Calculations on C on O's site with added F near the interface of amorphous SiO2 on amorphous InGaZnO4 (model 2) (6.6 Å into the amorphous InGaZnO4 from interface 1) with r²SCAN (remark: one site in one model; shallow levels aren't counted; includes a wider rearrangement of the stack) yield a stable charge with the Fermi level at the VBM of amorphous InGaZnO4 of 5 e and a stable charge with the Fermi level at the CBM of amorphous InGaZnO4 of 3 e.